Computed values

With r2SCAN+rVV10, we obtain for orthorhombic K<sub>2</sub>PtTe<sub>2</sub> [Immm] an average Bader charge of K of 0.79 e, an average Bader charge of Pt of -0.54 e and an average Bader charge of Te of -0.52 e.